First-principles data

LAK on r2SCAN geometries gives an O atom (bonded to 3 In; 2.94 Å from the defect) at an O vacancy holding two H (charge 0; as two H on metals; the missing O was bonded to 2 In, 1 Ga and 1 Zn; nearest metals In at 2.0 Å, Ga at 2.3 Å, In at 2.5 Å, Zn at 2.5 Å and Zn at 3.4 Å) in amorphous InGaZnO4 of low density (4.75 g/cm³) (remark: such values missed their lab check; a learned potential made the glass) a quadrupole coupling C_Q of ¹⁷O of 5.04 MHz.